Relaxed structures from a DFT study of AlEt3 adsorbed on θ-TaN(0001), with a full layer of NH in the places of the next N

They can include metastable forms and reference structures, such as a clean host or a free molecule. Learned potentials proposed many of the starting structures, and made any amorphous part.

A slab (AlC6H27N48Ta48), relaxed in r2SCAN+rVV10 with the first 36 atoms held:
130
Lattice="10.1499 0 0 -5.0749 8.79 0 0 0 32" pbc="T T F"
Ta 0 0 5
Ta 5.075 0 5
Ta 2.537 1.465 5
Ta 7.612 1.465 5
Ta 0 2.93 5
Ta 5.075 2.93 5
Ta -2.537 4.395 5
Ta 2.537 4.395 5
Ta 0 5.86 5
Ta 5.075 5.86 5
Ta -2.537 7.325 5
Ta 2.537 7.325 5
N 3.383 0 6.44
N 8.458 0 6.44
N 0.846 1.465 6.44
N 5.921 1.465 6.44
N -1.692 2.93 6.44
N 3.383 2.93 6.44
N 0.846 4.395 6.44
N 5.921 4.395 6.44
N -1.692 5.86 6.44
N 3.383 5.86 6.44
N -4.229 7.325 6.44
N 0.846 7.325 6.44
Ta 0 0 7.88
Ta 5.075 0 7.88
Ta 2.537 1.465 7.88
Ta 7.612 1.465 7.88
Ta 0 2.93 7.88
Ta 5.075 2.93 7.88
Ta -2.537 4.395 7.88
Ta 2.537 4.395 7.88
Ta 0 5.86 7.88
Ta 5.075 5.86 7.88
Ta -2.537 7.325 7.88
Ta 2.537 7.325 7.88
N 0.845 1.465 9.313
N 5.921 1.464 9.313
N -1.692 2.929 9.312
N 3.383 2.93 9.313
N 0.845 4.395 9.314
N 5.92 4.395 9.312
N -1.691 5.86 9.314
N 3.383 5.86 9.313
N -4.229 7.325 9.313
N 0.845 7.323 9.314
N -1.692 8.789 9.313
N 3.383 8.789 9.313
Ta -0.001 0 10.771
Ta 2.535 1.464 10.768
Ta 7.61 1.462 10.769
Ta -0.002 2.931 10.768
Ta 5.074 2.927 10.767
Ta -2.538 4.394 10.767
Ta 2.537 4.396 10.771
Ta -0.002 5.859 10.776
Ta 5.076 5.86 10.767
Ta -2.538 7.324 10.773
Ta 2.537 7.322 10.771
Ta -0.002 8.785 10.769
N 0.842 1.47 12.172
N 5.917 1.458 12.172
N 3.384 2.93 12.172
N 8.453 2.93 12.174
N 0.842 4.404 12.183
N 5.924 4.392 12.171
N -1.692 5.861 12.182
N 3.39 5.859 12.174
N -4.222 7.327 12.178
N 0.842 7.316 12.181
N -1.695 8.785 12.174
N 3.381 8.788 12.175
Ta 10.146 0.003 13.64
Ta 2.531 1.469 13.632
Ta 7.607 1.463 13.64
Ta -0.008 2.939 13.631
Ta 5.08 2.924 13.633
Ta 2.541 4.396 13.64
Ta 7.614 4.386 13.626
Ta 5.091 5.86 13.629
Ta 2.539 7.317 13.639
Ta -0.006 8.774 13.633
Ta -0.017 5.848 13.669
Ta -2.539 7.316 13.656
N 3.383 0.026 14.84
N 8.458 0.001 14.87
N 0.845 1.469 14.861
N 5.918 1.463 14.865
N 3.39 2.932 14.865
N 8.46 2.924 14.868
N 0.862 4.381 14.861
N 5.913 4.394 14.86
N 3.397 5.86 14.859
N 0.858 7.334 14.872
N 5.909 7.334 14.87
N -1.671 5.932 15.071
H -2.309 5.223 15.506
H 3.434 0.003 15.848
H 0.85 1.496 15.874
H 5.905 1.463 15.878
H -1.655 2.905 15.88
H 3.383 2.924 15.878
H 0.825 4.389 15.871
H 5.844 4.391 15.869
H 3.449 5.869 15.87
H 5.916 7.33 15.882
H 0.897 7.384 15.884
H 3.386 8.787 15.883
H 1.936 5.779 16.999
Al -1.411 6.237 17.088
H 2.092 0.42 17.174
H 6.942 3.378 17.171
H 6.103 5.812 17.374
H -0.426 8.73 17.357
H 0.094 4.093 17.595
C -1.195 8.099 17.824
C 0.058 5.147 17.91
C -3.118 5.473 17.856
C 1.475 5.724 17.988
C 2.611 0.135 18.095
C 6.965 3.957 18.102
H 1.463 6.745 18.383
H 2.81 1.06 18.647
H 2.151 5.144 18.627
H 7.842 3.611 18.654
H 6.084 3.651 18.679
H -3.183 8.35 18.683
H -3.149 5.963 18.842
H -0.755 7.845 18.801
H -0.334 5.081 18.939

A slab (AlC6H27N48Ta48), relaxed in r2SCAN+rVV10 with the first 36 atoms held:
130
Lattice="10.1499 0 0 -5.0749 8.79 0 0 0 32" pbc="T T F"
Ta 0 0 5
Ta 5.075 0 5
Ta 2.537 1.465 5
Ta 7.612 1.465 5
Ta 0 2.93 5
Ta 5.075 2.93 5
Ta -2.537 4.395 5
Ta 2.537 4.395 5
Ta 0 5.86 5
Ta 5.075 5.86 5
Ta -2.537 7.325 5
Ta 2.537 7.325 5
N 3.383 0 6.44
N 8.458 0 6.44
N 0.846 1.465 6.44
N 5.921 1.465 6.44
N -1.692 2.93 6.44
N 3.383 2.93 6.44
N 0.846 4.395 6.44
N 5.921 4.395 6.44
N -1.692 5.86 6.44
N 3.383 5.86 6.44
N -4.229 7.325 6.44
N 0.846 7.325 6.44
Ta 0 0 7.88
Ta 5.075 0 7.88
Ta 2.537 1.465 7.88
Ta 7.612 1.465 7.88
Ta 0 2.93 7.88
Ta 5.075 2.93 7.88
Ta -2.537 4.395 7.88
Ta 2.537 4.395 7.88
Ta 0 5.86 7.88
Ta 5.075 5.86 7.88
Ta -2.537 7.325 7.88
Ta 2.537 7.325 7.88
N 3.383 0 9.313
N 0.845 1.464 9.314
N 5.92 1.464 9.312
N -1.692 2.93 9.313
N 3.382 2.929 9.312
N 0.845 4.395 9.314
N 5.921 4.395 9.312
N -1.691 5.86 9.314
N 3.383 5.86 9.312
N -4.229 7.324 9.313
N 0.845 7.324 9.314
N 3.383 8.789 9.312
Ta 2.534 1.465 10.77
Ta 7.612 1.462 10.767
Ta -0.001 2.928 10.773
Ta 5.075 2.93 10.767
Ta -2.535 4.395 10.769
Ta 2.535 4.394 10.768
Ta 0 5.858 10.775
Ta 5.076 5.858 10.769
Ta -2.537 7.325 10.771
Ta 2.535 7.321 10.768
Ta -0.003 8.789 10.769
Ta 5.073 8.788 10.771
N 3.378 0.006 12.175
N 0.84 1.469 12.181
N 5.918 1.465 12.169
N -1.688 2.929 12.173
N 3.381 2.934 12.174
N 0.842 4.393 12.181
N 5.927 4.394 12.172
N -1.683 5.86 12.18
N 3.384 5.855 12.174
N 0.839 7.316 12.181
N 5.921 7.323 12.175
N 3.38 8.784 12.171
Ta 5.068 0.003 13.633
Ta 2.528 1.476 13.642
Ta 7.608 1.457 13.626
Ta 5.071 2.934 13.632
Ta -2.525 4.396 13.635
Ta 2.539 4.4 13.626
Ta 5.076 5.855 13.638
Ta -2.537 7.328 13.638
Ta 2.533 7.311 13.636
Ta 5.071 8.782 13.64
Ta 0.005 2.932 13.657
Ta 0.016 5.849 13.665
N 8.435 2.913 14.836
N 0.85 7.351 14.849
N 3.386 0.001 14.868
N 8.457 0.004 14.863
N 0.839 1.452 14.873
N 5.919 1.471 14.86
N 3.391 2.934 14.868
N 5.923 4.394 14.864
N -1.704 5.869 14.87
N 3.389 5.861 14.871
N -4.227 7.324 14.869
N 0.771 4.381 15.071
H 1.697 4.193 15.524
H 8.427 2.917 15.846
H 3.397 0.007 15.881
H 8.443 0.028 15.875
H 0.823 1.458 15.885
H 5.94 1.468 15.873
H 3.456 2.923 15.877
H 5.941 4.39 15.876
H -1.734 5.896 15.883
H 3.407 5.88 15.884
H -4.218 7.337 15.881
H 0.83 7.346 15.858
H 2.386 1.76 17.103
Al 0.356 4.528 17.093
H -0.485 7.07 17.21
H 2.146 7.266 17.258
H -1.094 2.374 17.507
H -2.163 3.767 17.476
H 2.979 4.209 17.492
C -1.17 3.43 17.81
C 0.177 6.41 17.788
C 2.05 3.781 17.901
C 2.204 2.262 18.059
C 1.486 7.147 18.127
H 1.297 1.812 18.475
H 1.325 8.149 18.541
H 3.03 1.977 18.722
H -0.367 6.268 18.733
H 2.004 4.217 18.911
H 2.065 6.586 18.864
C -1.147 3.478 19.348
H -0.178 3.168 19.747
H -1.333 4.488 19.719
H 8.247 2.827 19.799

A slab (AlC6H27N48Ta48), relaxed in r2SCAN+rVV10 with the first 36 atoms held:
130
Lattice="10.1499 0 0 -5.0749 8.79 0 0 0 32" pbc="T T F"
Ta 0 0 5
Ta 5.075 0 5
Ta 2.537 1.465 5
Ta 7.612 1.465 5
Ta 0 2.93 5
Ta 5.075 2.93 5
Ta -2.537 4.395 5
Ta 2.537 4.395 5
Ta 0 5.86 5
Ta 5.075 5.86 5
Ta -2.537 7.325 5
Ta 2.537 7.325 5
N 3.383 0 6.44
N 8.458 0 6.44
N 0.846 1.465 6.44
N 5.921 1.465 6.44
N -1.692 2.93 6.44
N 3.383 2.93 6.44
N 0.846 4.395 6.44
N 5.921 4.395 6.44
N -1.692 5.86 6.44
N 3.383 5.86 6.44
N -4.229 7.325 6.44
N 0.846 7.325 6.44
Ta 0 0 7.88
Ta 5.075 0 7.88
Ta 2.537 1.465 7.88
Ta 7.612 1.465 7.88
Ta 0 2.93 7.88
Ta 5.075 2.93 7.88
Ta -2.537 4.395 7.88
Ta 2.537 4.395 7.88
Ta 0 5.86 7.88
Ta 5.075 5.86 7.88
Ta -2.537 7.325 7.88
Ta 2.537 7.325 7.88
N 8.457 0 9.312
N 0.845 1.465 9.313
N 5.92 1.464 9.313
N -1.692 2.93 9.314
N 3.383 2.929 9.312
N 0.845 4.394 9.313
N 5.921 4.394 9.314
N -1.692 5.859 9.314
N 3.384 5.859 9.312
N -4.229 7.324 9.313
N 0.845 7.324 9.312
N -1.693 8.789 9.312
Ta 10.149 -0.001 10.768
Ta 2.537 1.463 10.769
Ta 7.611 1.465 10.77
Ta -0.002 2.93 10.771
Ta 5.075 2.929 10.77
Ta 2.538 4.393 10.768
Ta 7.611 4.394 10.776
Ta -0.002 5.857 10.77
Ta 5.076 5.858 10.77
Ta -2.539 7.322 10.77
Ta 2.537 7.324 10.768
Ta -0.002 8.788 10.768
N 8.456 0 12.173
N 0.845 1.466 12.174
N 5.919 1.461 12.174
N 3.384 2.928 12.174
N 8.457 2.93 12.181
N 0.848 4.394 12.174
N 5.921 4.394 12.181
N -1.693 5.858 12.18
N 3.384 5.859 12.173
N 0.845 7.322 12.173
N 5.919 7.326 12.174
N -1.694 8.788 12.174
Ta 10.146 0.005 13.633
Ta 2.536 1.463 13.638
Ta 7.607 1.464 13.639
Ta -0.001 2.933 13.637
Ta 5.078 2.925 13.637
Ta 2.543 4.392 13.633
Ta 0 5.854 13.639
Ta 5.077 5.861 13.639
Ta -2.543 7.321 13.637
Ta 2.536 7.323 13.63
Ta -0.006 8.782 13.633
Ta 7.611 4.393 13.66
N 3.382 0.001 14.871
N 0.846 1.467 14.871
N 5.915 1.456 14.865
N 3.384 2.93 14.871
N 8.462 2.92 14.882
N 0.857 4.395 14.865
N 5.91 4.397 14.882
N -1.684 5.869 14.882
N 3.38 5.863 14.867
N -4.233 7.336 14.865
N 0.85 7.329 14.867
N 3.384 8.786 14.867
H 3.393 0.019 15.884
H 5.906 1.439 15.875
H 0.857 1.46 15.884
H -1.616 2.838 15.888
H 3.373 2.937 15.884
H 0.887 4.403 15.875
H 5.803 4.388 15.887
H 3.336 5.875 15.878
H -1.639 5.978 15.887
H -4.244 7.364 15.875
H 0.883 7.371 15.878
H 3.405 8.748 15.878
H 7.616 1.299 17.224
H 4.928 5.943 17.227
H 0.147 5.952 17.228
H 5.609 2.882 17.433
H -0.219 3.421 17.434
H -2.848 6.892 17.431
Al -2.536 4.399 17.99
C 7.096 1.476 18.171
C 6.412 2.85 18.181
C -0.593 4.132 18.183
C 0.253 5.412 18.174
C -3.276 6.214 18.181
C 5.342 6.307 18.172
H 6.391 0.648 18.309
H 1.322 5.217 18.313
H 4.976 7.331 18.309
H 7.845 1.395 18.962
H 4.899 5.7 18.965
H -0.053 6.101 18.966
H 5.889 2.992 19.139
H -0.455 3.607 19.14
H -2.891 6.598 19.138

A slab (AlC6H27N48Ta48), relaxed in rev-vdW-DF2 with the first 36 atoms held:
130
Lattice="10.1844 0 0 -5.0922 8.8199 0 0 0 32.1088" pbc="T T F"
Ta 0 0 5.017
Ta 5.092 0 5.017
Ta 2.546 1.47 5.017
Ta 7.638 1.47 5.017
Ta 0 2.94 5.017
Ta 5.092 2.94 5.017
Ta -2.546 4.41 5.017
Ta 2.546 4.41 5.017
Ta 0 5.88 5.017
Ta 5.092 5.88 5.017
Ta -2.546 7.35 5.017
Ta 2.546 7.35 5.017
N 3.394 0 6.462
N 8.487 0 6.462
N 0.849 1.47 6.462
N 5.941 1.47 6.462
N -1.698 2.94 6.462
N 3.395 2.94 6.462
N 0.849 4.41 6.462
N 5.941 4.41 6.462
N -1.698 5.88 6.462
N 3.394 5.88 6.462
N -4.243 7.35 6.462
N 0.849 7.35 6.462
Ta 0 0 7.907
Ta 5.092 0 7.907
Ta 2.546 1.47 7.907
Ta 7.638 1.47 7.907
Ta 0 2.94 7.907
Ta 5.092 2.94 7.907
Ta -2.546 4.41 7.907
Ta 2.546 4.41 7.907
Ta 0 5.88 7.907
Ta 5.092 5.88 7.907
Ta -2.546 7.35 7.907
Ta 2.546 7.35 7.907
N 3.395 0 9.345
N 8.486 0 9.344
N 0.849 1.47 9.345
N 5.94 1.47 9.345
N -1.698 2.941 9.346
N 3.395 2.94 9.345
N 0.848 4.409 9.344
N 5.941 4.41 9.345
N -1.698 5.88 9.345
N 3.395 5.88 9.344
N -4.243 7.35 9.345
N 0.848 7.35 9.344
Ta 0 0.001 10.805
Ta 2.544 1.47 10.807
Ta 7.636 1.469 10.806
Ta -0.003 2.941 10.805
Ta 5.092 2.938 10.807
Ta -2.547 4.41 10.812
Ta 2.547 4.41 10.804
Ta -0.003 5.879 10.803
Ta 5.095 5.879 10.805
Ta -2.546 7.349 10.809
Ta 2.547 7.348 10.803
Ta -0.002 8.818 10.805
N 8.486 0 12.211
N 0.845 1.475 12.214
N 5.937 1.465 12.215
N 3.395 2.941 12.213
N 8.481 2.948 12.223
N 0.847 4.415 12.215
N 5.948 4.411 12.22
N -1.7 5.88 12.222
N 3.401 5.879 12.211
N 0.848 7.346 12.213
N -4.236 7.35 12.215
N -1.702 8.815 12.221
Ta -0.002 0.003 13.677
Ta 2.542 1.473 13.684
Ta 7.633 1.466 13.68
Ta -0.005 2.947 13.682
Ta 5.092 2.936 13.681
Ta -2.534 4.416 13.71
Ta 2.543 4.41 13.678
Ta 0.002 5.876 13.669
Ta 5.102 5.881 13.679
Ta -2.535 7.347 13.698
Ta 2.546 7.345 13.674
Ta -0.005 8.81 13.684
N 3.393 0.017 14.923
N 0.849 1.469 14.919
N 5.943 1.473 14.919
N 3.395 2.945 14.919
N 8.488 2.923 14.911
N 0.853 4.411 14.922
N 5.924 4.408 14.917
N 3.391 5.878 14.908
N 0.859 7.349 14.912
N 5.93 7.365 14.895
N 3.394 8.819 14.914
N -1.777 5.893 15.116
H -0.832 5.993 15.581
H 3.381 0.022 15.944
H 8.498 0.009 15.936
H 0.841 1.464 15.941
H 5.951 1.481 15.942
H 3.404 2.948 15.941
H 8.476 2.934 15.93
H 0.882 4.399 15.944
H 5.905 4.392 15.938
H 3.396 5.87 15.93
H -4.187 7.363 15.914
H 0.916 7.37 15.931
H 6.963 3.374 17.25
Al -2.208 5.869 17.171
H 4.566 6.848 17.208
H -0.119 8.54 17.196
H -0.604 3.06 17.51
H 0.466 6.014 17.454
H -3.494 8.197 17.593
C 7.607 4.011 17.887
C -0.423 6.474 17.934
C -3.567 7.151 17.953
C 5.141 6.764 18.146
C -0.178 7.98 18.146
C -1.34 3.199 18.324
H 5.038 5.722 18.491
H 8.59 2.192 18.699
H 0.756 8.194 18.696
H -0.998 8.438 18.723
H 6.989 4.191 18.789
H -0.441 5.997 18.934
H 4.625 7.401 18.886
H -3.103 7.199 18.962
H -0.795 3.712 19.131

A slab (AlC6H27N48Ta48), relaxed in vdW-DF2 with the first 36 atoms held:
130
Lattice="10.427 0 0 -5.2135 9.03 0 0 0 32.8736" pbc="T T F"
Ta 0 0 5.137
Ta 5.214 0 5.137
Ta 2.606 1.505 5.137
Ta 7.82 1.505 5.137
Ta 0 3.01 5.137
Ta 5.214 3.01 5.137
Ta -2.606 4.515 5.137
Ta 2.606 4.515 5.137
Ta 0 6.02 5.137
Ta 5.213 6.02 5.137
Ta -2.606 7.525 5.137
Ta 2.606 7.525 5.137
N 3.475 0 6.616
N 8.689 0 6.616
N 0.869 1.505 6.616
N 6.083 1.505 6.616
N -1.738 3.01 6.616
N 3.475 3.01 6.616
N 0.869 4.515 6.616
N 6.083 4.515 6.616
N -1.738 6.02 6.616
N 3.475 6.02 6.616
N -4.345 7.525 6.616
N 0.869 7.525 6.616
Ta 0 0 8.095
Ta 5.214 0 8.095
Ta 2.606 1.505 8.095
Ta 7.82 1.505 8.095
Ta 0 3.01 8.095
Ta 5.214 3.01 8.095
Ta -2.606 4.515 8.095
Ta 2.606 4.515 8.095
Ta 0 6.02 8.095
Ta 5.213 6.02 8.095
Ta -2.606 7.525 8.095
Ta 2.606 7.525 8.095
N 8.689 0 9.565
N 0.869 1.505 9.566
N 6.082 1.504 9.566
N -1.739 3.01 9.568
N 3.475 3.009 9.566
N 0.868 4.514 9.565
N 6.083 4.514 9.567
N -1.739 6.019 9.568
N 3.476 6.019 9.565
N -4.344 7.524 9.567
N 0.868 7.525 9.565
N -1.739 9.029 9.568
Ta 0 0 11.063
Ta 2.605 1.504 11.066
Ta 7.817 1.504 11.064
Ta -0.003 3.011 11.062
Ta 5.214 3.008 11.065
Ta 2.608 4.515 11.062
Ta 7.819 4.514 11.073
Ta -0.003 6.019 11.062
Ta 5.217 6.019 11.064
Ta -2.607 7.524 11.071
Ta 2.608 7.523 11.06
Ta -0.003 9.027 11.063
N 8.688 -0.001 12.5
N 0.865 1.51 12.504
N 6.078 1.498 12.506
N 3.475 3.009 12.504
N 8.683 3.017 12.514
N 0.869 4.519 12.504
N 6.089 4.514 12.512
N -1.74 6.019 12.516
N 3.483 6.018 12.5
N -4.338 7.524 12.508
N 0.869 7.52 12.502
N -1.744 9.022 12.515
Ta -0.003 0.004 14.001
Ta 2.601 1.507 14.012
Ta 7.813 1.5 14.006
Ta -0.005 3.022 14.008
Ta 5.212 3.003 14.008
Ta -2.591 4.525 14.048
Ta 2.607 4.515 14.005
Ta 0.006 6.016 13.994
Ta 5.228 6.018 14.007
Ta -2.594 7.513 14.042
Ta 2.608 7.519 13.998
Ta -0.009 9.015 14.012
N 8.693 2.985 15.246
N 3.473 6.021 15.243
N 0.883 7.526 15.246
N 6.061 7.545 15.233
N 3.475 9.028 15.248
N 3.474 0.02 15.264
N 0.868 1.504 15.253
N 6.084 1.504 15.255
N 3.475 3.014 15.255
N 0.877 4.515 15.258
N 6.06 4.504 15.255
N -1.832 6.027 15.49
H -0.906 6.098 15.954
H -4.361 7.564 16.244
H 3.472 0.041 16.28
H 8.697 0.002 16.266
H 0.858 1.5 16.271
H 6.09 1.508 16.273
H 3.482 3.016 16.273
H 8.694 2.964 16.258
H 0.909 4.498 16.275
H 6.031 4.486 16.27
H 3.466 6.026 16.26
H 0.939 7.548 16.259
H 7.233 3.491 17.666
Al -2.209 5.982 17.69
H 4.87 6.491 17.656
H -0.181 8.685 17.657
H 0.465 6.172 17.848
H -0.577 3.158 17.888
H -3.635 8.236 17.933
C 7.875 4.087 18.329
C -0.397 6.601 18.383
C -3.619 7.244 18.41
C 5.355 6.728 18.608
C -0.165 8.123 18.598
C -1.296 3.248 18.714
H 8.878 2.228 19.03
H 4.714 7.453 19.124
H 0.795 8.342 19.081
H 7.273 4.211 19.242
H 5.344 5.809 19.202
H -0.946 8.554 19.231
H -0.35 6.12 19.373
H -3.204 7.447 19.41
H -0.752 3.715 19.538
